Computed values

PET-MAD, on structures that it relaxed and DFT didn't run on PdAu (01-12) surface (R-3m, no. 166) (remark: on (01−12), next to Pd) finished: dissociative adsorption barrier of gas-phase CH4 (MLIP, on MLIP-relaxed structures) = 0.61 eV, activation energy for CH4* dissociation (ML potential energies and geometries) = 0.87 eV, CH4 dissociation TS energy from a machine-learning potential on structures it optimized = 0.61 eV
PET-MAD, on structures that it relaxed and DFT didn't run on MnAl3 (1 1 2) surface (I4/mmm, no. 139) (remark: on (112), next to Mn) finished: dissociative adsorption barrier of gas-phase CH4 (MLIP, on MLIP-relaxed structures) = 0.966 eV, activation energy for CH4* dissociation (ML potential energies and geometries) = 1.06 eV, CH4 dissociation TS energy from a machine-learning potential on structures it optimized = 0.97 eV
PET-MAD, on structures that it relaxed and DFT didn't run on ThMnAl (Imma), (121) surface (remark: on (121), next to Mn and Th) finished: dissociative adsorption barrier of gas-phase CH4 (MLIP, on MLIP-relaxed structures) = 0.184 eV, activation energy for CH4* dissociation (ML potential energies and geometries) = 0.51 eV, CH4 dissociation TS energy from a machine-learning potential on structures it optimized = 0.18 eV, machine-learned force field (MLFF) energy of side-by-side CH4 dissociation products at MLFF-optimized geometries = -0.91 eV
PET-MAD, on structures that it relaxed and DFT didn't run on Ti2Sn3 (0 1 0) surface (Cmce, no. 64) (remark: on (010), next to Ti) finished: dissociative adsorption barrier of gas-phase CH4 (MLIP, on MLIP-relaxed structures) = 0.91 eV, activation energy for CH4* dissociation (ML potential energies and geometries) = 1.22 eV, CH4 dissociation TS energy from a machine-learning potential on structures it optimized = 0.91 eV, machine-learned force field (MLFF) energy of side-by-side CH4 dissociation products at MLFF-optimized geometries = 0.27 eV
PET-MAD, on structures that it relaxed and DFT didn't run on Ta5Pd2 (0 0 1) surface (I4/mmm, no. 139) (remark: on (001), next to Pd) finished: dissociative adsorption barrier of gas-phase CH4 (MLIP, on MLIP-relaxed structures) = 0.73 eV, activation energy for CH4* dissociation (ML potential energies and geometries) = 1.36 eV, CH4 dissociation TS energy from a machine-learning potential on structures it optimized = 0.73 eV
PET-MAD, on structures that it relaxed and DFT didn't run on CaLaCrTiO6 (0 1 0) surface (Pc, no. 7) (remark: on (010), C next to Cr, H to Cr and O) finished: dissociative adsorption barrier of gas-phase CH4 (MLIP, on MLIP-relaxed structures) = 0.83 eV, activation energy for CH4* dissociation (ML potential energies and geometries) = 1.20 eV, CH4 dissociation TS energy from a machine-learning potential on structures it optimized = 0.83 eV
PET-MAD, on structures that it relaxed and DFT didn't run on Mn3Pd7 (5 1 0) surface (C2/m, no. 12) (remark: on (510), with the saddle 0.16 eV below the gas) finished: dissociative adsorption barrier of gas-phase CH4 (MLIP, on MLIP-relaxed structures) = 0.00 eV
PET-MAD, on structures that it relaxed and DFT didn't run on YPdAu (1 3 0) surface (Cmcm, no. 63) (remark: on (130), C next to Y, H to Pd and Y) finished: dissociative adsorption barrier of gas-phase CH4 (MLIP, on MLIP-relaxed structures) = 0.70 eV, activation energy for CH4* dissociation (ML potential energies and geometries) = 1.06 eV, CH4 dissociation TS energy from a machine-learning potential on structures it optimized = 0.70 eV, machine-learned force field (MLFF) energy of side-by-side CH4 dissociation products at MLFF-optimized geometries = -0.01 eV